Calculated properties

bare GaAs(110) surface, surface Ga atom (bonded to 3 As, and to N of the adsorbate; 0.4 Å below the adsorbate-free surface's top heavy atom) beside intact adsorbed NH3, adsorbed at an areal density of 0.74/nm² by r2SCAN ΔSCF on r2SCAN+rVV10 geometries (remark: its lab check passed, but had no case like this; its calibration, in a metal, may not carry over) => Ga 2p3/2 core ionization energy (relative to the vacuum level of the surface with no adsorbate, calibrated using one experimental peak) 1121.90 eV
bare β-Ga2O3(010), surface Ga atom (bonded to 3 O, and to Zn of the adsorbate; 0.1 Å below the adsorbate-free surface's top heavy atom) beside reacted ZnEt2 (split into C2H5Zn (on Ga and O) and C2H5 (on Ga)), coverage 0.73 per nm² by r2SCAN ΔSCF on r2SCAN+rVV10 geometries (remark: its lab check passed, but had no case like this; the surface is metastable, as it has a lower form; its calibration, in a metal, may not carry over; other products may be lower) => Ga 2p3/2 core ionization energy (relative to the vacuum level of the surface with no adsorbate, calibrated using one experimental peak) 1123.26 eV